According to HSE12s, rhombohedral intermetallic IrCo2Al4(0001) surface (R-3m, rhombohedral) (6.5 Å thick film) has a calculated band gap of 0.00 eV.

According to PBEsol, monoclinic Na4La2TcReN8 (C2, monoclinic) has an electron effective mass of 0.81 electron masses.

According to HSE06, neutral Vac_Ta (next to 6 Ge, 7 Ta and 1 V) in orthorhombic Ta9VGe6 (tantalum vanadium germanide) (Amm2, orthorhombic) (32-atom supercell, elemental reference states) (remark: doubtful: it includes the strain energy of another functional's geometry) has a formation energy of 1.08 eV.

According to r2SCAN, Ti2TaMo3 (P3m1) has a calculated band gap of 0.00 eV.